[ωB97X-D3(BJ)] transition state of the gas-phase reaction HfCpCl3 + SiH3OH → Hf(OSiH3)CpCl2 + HCl, singlet path; second reactant: a molecular model of a lone silanol, in its smallest model; surface modeled: silica: breaking hafnium–chlorine bond distance = 2.87 angstrom, Mayer bond order of the scissile hafnium–chlorine bond = 0.39, breaking hydrogen–oxygen bond distance = 1.44 angstrom, Mayer bond order of the scissile hydrogen–oxygen bond = 0.18, interatomic distance R(Hf-O) of the incipient bond = 2.04 angstrom, forming-bond Hf-O Mayer BO = 0.73
[rev-vdW-DF2] AlH2(dmap) adsorbed on Al/Ni-terminated NiAl(110), dmap: 1-dimethylamino-2-propoxide (remark: this method missed its lab check): adsorption energy E_ads (negative = bound) = -2.17 eV, formation energy relative to Al(s), CH₄(g), H₂O(g), NH₃(g) and H₂(g) = 1.56 eV
[PBEsol on r2SCAN geometries] TaSi2 (space group P6222), Ti on Ta's site at the stacking fault on (0001), with a shift of 1/6[2-1-10] (remark: not checked against measurements): ΔE_seg (site adjacent to the fault plane, nearest position, negative = segregation favored) = 0.180 eV, ΔE_seg (most favorable site near the fault, negative = segregation favored) = 0.044 eV
[RPBE] P replacing Ni at a (011) twin boundary in NiSi (MnP-type), GB solute coverage = 1.51 atoms nm⁻² (remark: not checked against measurements): segregation energy at the most favorable site relative to the corresponding bulk NiSi site, negative if segregating = -0.35 eV
[PBEsol ΔSCF on r2SCAN geometries] bixbyite In₂O₃, C substitutional on O (CO), charge +4, atom: O with 1 C at 1.29 Å and 2 In at 2.23 to 2.34 Å, 1.3 Å from the defect (remark: such values missed their lab check; metastable, as the same atoms form a lower defect): binding-energy shift of the O 1s photoemission peak from its position in the defect-free material = 4.14 eV
[r2SCAN molecular dynamics] Si (space group Fd-3m, no. 227), silicon recoil atom, PKA coordinated by 4 Si, 144-atom supercell, 0 K, recoil direction [0.78 0.26 1], 25° from the direction to a bonded neighbor, impact parameter 0.9 Å with the Si atom 3.7 Å ahead, single trajectory, PKA energy 20.6 eV: displacement of the primary knock-on atom from its lattice site at 37.51 fs = 2.44 angstrom, displacement of the primary knock-on atom from its lattice site at 55.03 fs = 2.88 angstrom, displacement of the primary knock-on atom from its lattice site at 81.7 fs = 3.02 angstrom
[ωB97X-D3(BJ)] gaseous C2H3, name: vinyl radical: ZPE correction = 1.003 eV, min. harmonic vib. freq. = 716 cm⁻¹, maximum harmonic wavenumber ν̃_max = 3259 cm⁻¹
[LAK on r2SCAN geometries] amorphous phase of In-Ga-Zn-O with 2:1:1 cation stoichiometry, O atom (bonded to 1 In, 1 Ga and 1 Zn; 2.91 Å from the defect) at an O vacancy holding one H (charge -1; as H on metal; the missing O was bonded to 1 Ga and 2 Zn; nearest metals Zn at 1.6 Å, Ga at 1.6 Å, Zn at 2.2 Å, Zn at 2.6 Å and In at 3.3 Å) (remark: such values missed their lab check; a learned potential made the glass; the structure isn't a minimum in HSE06; it may ionize in a larger cell; metals trap two of the electrons, and in HSE06 such forms are almost never as stable as charge +1): NQCC C_Q for ¹⁷O = 4.08 MHz